At the harmonic transition-state theory on RPBE//rev-vdW-DF2 level, the reaction HCOOH* → CHOH* + O* on Rh(111) precovered with 9.9 F per nm² (1.01 nm² cell) (remark: the barrier may be too high, as the path starts above the reactants' lowest state; only an estimate, as no saddle converged) shows a log10 of the forward rate constant in s⁻¹ (200 °C) of -19.8, a log10 of the forward rate constant in s⁻¹ (300 °C) of -14.1, a log10 of the forward rate constant in s⁻¹ (400 °C) of -10.1, a log10 of the backward rate constant in s⁻¹ (300 °C, per site at unit coverages) of -2.8 and a log10 of the reaction probability per collision from the gas (300 °C, if the layer doesn't block it) of -26.9.